## HfTiN2 (space group C2/m)
optB86b-vdW results
remark: doubtful: it includes the strain energy of another functional's geometry
formation enthalpy: -1.95 eV/atom

## Zr5In2Sn (space group I4/mcm), Pb substituting for In, 1 in 8
LDA results
density of states N(E) averaged over approximately E$_F$ ± 0.4 eV: 1.140 states/eV per atom

## tetragonal La$_4$Al$_3$O$_{10}$ (space group #139), oxygen-site carbon (CO) (site 3 of 4), doped with 10% carbon
LDA results
density of states N(E) averaged over approximately E$_F$ ± 0.4 eV: 0.178 states/eV per atom

## rhombohedral V$_2$CS (space group #166)
HISS results
density of states N(E) averaged over approximately E$_F$ ± 0.4 eV: 0.379 states/eV per atom

## Sr2Pd4As3 (space group I-4m2)
PET-OMAD-S (machine-learned potential) results
elastic tensor component C$_{44}$: 29.95 GPa
Voigt-Reuss-Hill Poisson ratio ν$_{VRH}$: 0.347
polycrystalline P-wave velocity: 4.235 km s⁻¹
transverse elastic wave velocity in the polycrystal: 2.050 km s⁻¹
Debye temperature from elastic constants: 251.2 K

## cubic IrNiCuAl (space group #216), (110) surface, film 8.2 angstroms in thickness
HISS results
computed electronic band gap: 0.00 eV

## hexagonal CaPt$_3$B (space group #187), boron-site carbon (CB), substitution level 1/6
r²SCAN results
density of states N(E) averaged over approximately E$_F$ ± 0.4 eV: 0.237 states/eV per atom

## rhombohedral Co$_2$PdNi$_2$ (space group #166)
GGA-PBEsol results
formation enthalpy: 0.07 eV/atom

## MgNi2Al (space group Fm-3m), (110) surface, 10.3 Å film
r²SCAN results
mean nearest-neighbor separation: 2.485 Å
height difference between the highest and lowest nuclei in the film: 8.870 Å
separation of the closest pair of atoms: 2.418 Å

## tetragonal ReCr$_2$O$_6$ (space group #136), (100) surface, film 9.0 angstroms in thickness
SevenNet-0 (machine-learned potential) results
surface energy γ: 1.06 J/m2

## cubic KBaHgSb (space group #216)
GGA-PBEsol results
atomic volume: 34.1 Å³ per atom

## TaW3Mo2N6 (space group P3m1)
HSE results
density of states N(E) averaged over approximately E$_F$ ± 0.4 eV: 0.527 states/eV per atom